r²SCAN gives cubic NbRh₃ in Pm3̄m, no. 221 (r2SCAN structure) a product ρλ of resistivity and mean free path (constant mean free path) of 9.45 ×10⁻¹⁶ Ω m².
HSE predicts that B2 AgZn (r2SCAN structure) has a product ρλ of resistivity and mean free path (constant mean free path) of 8.18 ×10⁻¹⁶ Ω m².
HSE predicts that B2 SrCd (r2SCAN structure) has a product ρλ of resistivity and mean free path (constant mean free path) of 13.7 ×10⁻¹⁶ Ω m².
r²SCAN gives cubic BaPdSi in P2₁3, no. 198 (r2SCAN structure) a product ρλ of resistivity and mean free path (constant mean free path) of 46.2 ×10⁻¹⁶ Ω m².
GGA-PBEsol gives hexagonal SrPt₃Al₂ in P6/mmm, no. 191 (remark: not checked against measurements; the lattice has imaginary phonons at 295 K in one or more functionals) a product ρλ of resistivity and mean free path (constant mean free path, along a) of 34.9 ×10⁻¹⁶ Ω m², a product ρλ of resistivity and mean free path (constant mean free path, along c) of 7.37 ×10⁻¹⁶ Ω m² and a product ρλ of resistivity and mean free path (constant mean free path, averaged over directions) of 15.5 ×10⁻¹⁶ Ω m².
LAK predicts that Ti5Si3 in P63/mcm (remark: not checked against measurements) has a product ρλ of resistivity and mean free path (constant mean free path, along a) of 27.2 ×10⁻¹⁶ Ω m², a product ρλ of resistivity and mean free path (constant mean free path, along c) of 16.0 ×10⁻¹⁶ Ω m² and a product ρλ of resistivity and mean free path (constant mean free path, averaged over directions) of 22.1 ×10⁻¹⁶ Ω m².
GGA-PBEsol gives K2Mg5Sn3 in I4/mmm (r2SCAN structure) a product ρλ of resistivity and mean free path (constant mean free path, along a) of 31.9 ×10⁻¹⁶ Ω m², a product ρλ of resistivity and mean free path (constant mean free path, along c) of 730 ×10⁻¹⁶ Ω m² and a product ρλ of resistivity and mean free path (constant mean free path, from the conductivity's mean over directions) of 46.9 ×10⁻¹⁶ Ω m².
r²SCAN predicts that Mg in Im-3m (r2SCAN structure) (remark: the lattice has imaginary phonons at 295 K in one or more functionals) has a product ρλ of resistivity and mean free path (constant mean free path) of 9.10 ×10⁻¹⁶ Ω m².
GGA-PBEsol predicts that NiAs-type IrSb (r2SCAN structure) (remark: the lattice has imaginary phonons at 295 K in one or more functionals) has a product ρλ of resistivity and mean free path (constant mean free path, along a) of 9.56 ×10⁻¹⁶ Ω m², a product ρλ of resistivity and mean free path (constant mean free path, along c) of 9.30 ×10⁻¹⁶ Ω m² and a product ρλ of resistivity and mean free path (constant mean free path, from the conductivity's mean over directions) of 9.47 ×10⁻¹⁶ Ω m².
GGA-PBEsol predicts that tetragonal Ir₅Sn₇ in I4mm, no. 107 (r2SCAN structure) has a product ρλ of resistivity and mean free path (constant mean free path, along a) of 25.1 ×10⁻¹⁶ Ω m², a product ρλ of resistivity and mean free path (constant mean free path, along c) of 29.4 ×10⁻¹⁶ Ω m² and a product ρλ of resistivity and mean free path (constant mean free path, from the conductivity's mean over directions) of 26.4 ×10⁻¹⁶ Ω m².
r²SCAN with spin–orbit coupling gives hexagonal HfRuP in P6̄2m, no. 189 (remark: not checked against measurements; the phonons aren't converged; the lattice has imaginary phonons at 295 K in one or more functionals) a product ρλ of resistivity and mean free path (constant mean free path, along a) of 34.2 ×10⁻¹⁶ Ω m², a product ρλ of resistivity and mean free path (constant mean free path, along c) of 8.10 ×10⁻¹⁶ Ω m² and a product ρλ of resistivity and mean free path (constant mean free path, averaged over directions) of 16.5 ×10⁻¹⁶ Ω m².
HSE gives tetragonal Al₄Ca in I4/mmm, no. 139 (r2SCAN structure) a product ρλ of resistivity and mean free path (constant mean free path, along a) of 15.3 ×10⁻¹⁶ Ω m², a product ρλ of resistivity and mean free path (constant mean free path, along c) of 40.6 ×10⁻¹⁶ Ω m² and a product ρλ of resistivity and mean free path (constant mean free path, from the conductivity's mean over directions) of 19.3 ×10⁻¹⁶ Ω m².